## CsLi2Br3 (P-4m2)
DFT-r2SCAN results
volume: 30.0 Å³ per atom

## Na4H2O2BrCl (Pm), -3% uniaxial strain along [010]
CAM-B3LYP results
volume: 15.9 Å³ per atom

## sodium yttrium oxide (NaYO2) (P6_3/mmc, No. 194), ε_[11-20] = -2%, uniaxial
DFT-r2SCAN results
mean transverse strain: 0.416 %

## TaAu5 (C2/m), at 9 GPa
PET-OMAD-S (machine-learned potential) results
lowest optical phonon at the zone centre (negative if imaginary): 48.80 cm⁻¹